Simulation summary

Crystal & Space group & Case & Theory & Remark & Maximum zone-center phonon frequency (no LO-TO splitting) [1/cm] \\
\hline
FeRh$_{2}$In & P4/mmm & at p = 6 GPa & DFT-PBEsol & without LO-TO splitting & 238 \\
Nb$_{4}$N$_{5}$ & I4/m & +1.6% isotropic strain within the (001) plane & PET-MAD-S 1.6 (machine-learned potential) & without LO-TO splitting & 584 \\
Ba$_{2}$AuAs & R$\bar{3}$m & - & DFT-PBEsol & without LO-TO splitting & 121 \\
Sn$_{3}$Se$_{4}$Te$_{2}$ & P$\bar{3}$m1 & under uniaxial strain of +0.8% in the [11$\bar{2}$0] direction & rVV10 & doubtful: it relaxed to a cell whose proportions differ from the given one's by over 8%; without LO-TO splitting & 203 \\
TiReSSe$_{3}$ & P3m1 & - & r²SCAN+D3(BJ) & without LO-TO splitting & 390 \\
YSn2N3 & P-3m1 & - & HISS & without LO-TO splitting & 551 \\
ordered BeS$_{0.5}$Se$_{0.5}$ & P$\bar{4}$m2 & at p = 4 GPa & DFT-r2SCAN & without LO-TO splitting & 657 \\
HfRu$_{2}$B$_{2}$ & I4/mmm & - & DFT-PBEsol & without LO-TO splitting & 549 \\